Calculated properties

| Compound | Space group | System | Method | Remark | Result |
|---|---|---|---|---|---|
| unimolecular decomposition of WCl<sub>5</sub>(NCO)(g) to WCl<sub>4</sub>(NCO)(g) and Cl(g) | - | - | ωB97M-V//ωB97X-D3(BJ) | not checked against measurements; far from the other functionals | bond dissociation energy D_0 1.96 eV |
| isolated system of one neutral potassium atom and one neutral chromium atom | - | lowest electronic state found, relative to the separate atoms | scalar-relativistic MP2 | not checked against measurements | potential energy of interaction with the atoms 1.8 Å apart 4.127 eV |
| (100)-oriented TiO<sub>2</sub>/HfO<sub>2</sub> superlattice in the rutile structure | - | 1 and 1 cation planes in turn, stress-free, space group Cmm2, the ideal rutile cell's axes, single domain at 0 K and fixed strain | LDA | the same calculation in r2SCAN+rVV10 missed its lab check; the cell is polar, so this may be a frozen ferroelectric's response; undoped rutile TiO2 comes out much too soft | average total (electronic + ionic) dielectric constant 36.1; out-of-plane static relative permittivity 37.6; static dielectric constant ε<sub>0</sub> in the a direction 37.6; static dielectric tensor component ε<sub>bb</sub> 37.6; static ε<sub>r</sub> along c 33.2 |
| Σ21 (541)[-111] symmetric tilt grain boundary in fcc Au | - | - | r2SCAN | this method missed its lab check; may depend on the cell's size | E<sub>GB</sub> 0.375 J/m²; areal excess volume 0.28 Å |
| free-standing HfO<sub>2</sub> slab (parent phase: monoclinic P21/c, orientation: (100), cation layers: 6) | - | with 2 × (O replaced by NH) on each face per 27 Å² cell | LDA on r2SCAN+rVV10 geometries | not checked against measurements; sensitive to the arrangement of H | size of the vacuum-level shift from one face to the other 0.00 eV |
| thermal CoSi<sub>2</sub> ALD on Si-terminated CoSi<sub>2</sub>(111) with Co(iPr2DAD)2 as the cobalt source and SiH<sub>3</sub>CH<sub>3</sub> as the subsequent co-reactant | - | doses: 10 Pa for 2 s then 100 Pa for 10 s, with 5 s purges, iPr-dad: 1,4-diisopropyl-1,4-diazabutadiene | a mean-field microkinetic model on r2SCAN+rVV10//rev-vdW-DF2 (worse than guessing on published processes) | this model missed its lab check; growth from the precursor alone may be false; the model has no sink for the precursor's carbon, so any that stays limits growth; no growth of CoSi2, with solid Si3N4 favoured; that may be false, as this functional puts deposition too far uphill | net GPC (Co, 400 °C) 0.00 atoms/nm²; net GPC (Si, 400 °C) 0.00 atoms/nm² |
| loss of a C atom from CCC* to the Ni/Si-terminated NiSi(111) surface, leaving C2* + C* | - | - | r2SCAN+rVV10//rev-vdW-DF2 | not checked against measurements; the surface itself rearranges | surface reaction energy ΔE, each adsorbate in its own cell 0.09 eV |
| gaseous Ti(OMe) | - | name: methoxotitanium | ωB97M-V//ωB97X-D3(BJ) | not checked against measurements | vertical detachment energy of the anion 0.82 eV |
| quartz (SiO<sub>2</sub>) | P3<sub>2</sub>21, no. 154 | interstitial O (O<sub>i</sub>), net spin 1 μB at charge +1 and 0 μB at charge 0, in a metastable form at charge +1 | HSE06 | - | E(+/0) - E<sub>VBM</sub> 1.11 eV; E<sub>CBM</sub> - E(+/0) 6.71 eV |
| layered hexagonal (held flat) GaN with Li on 12.5% of the cation sites and Nb on 12.5% of the cation sites | - | stress-free, one quasi-random Ga36Li6Nb6N48 cell | r2SCAN | the same calculation in HSE06 missed its lab check | computed energy band gap (counting any defect levels) 0.40 eV |
| decomposition of Al(CH<sub>3</sub>)* to Al* + CH<sub>3</sub>* over Mo(111) | - | - | rev-vdW-DF2 | - | breaking Al-C bond distance at the TS 3.51 Å; modulus of the imaginary harmonic frequency of the transition structure on a rigid slab 54 cm⁻¹; total net Bader charge of the adsorbed species in the TS geometry 0.01 e; E<sub>ZPE</sub>(TS) − E<sub>ZPE</sub>(IS) -0.02 eV |
| the gas-phase dissociative electron attachment e⁻ + GeH2(C2H4) → GeH2⁻ + C2H4 | - | - | PBE0-D3(BJ)//ωB97X-D3(BJ) | not checked against measurements | thermodynamic threshold energy at 0 K -0.24 eV |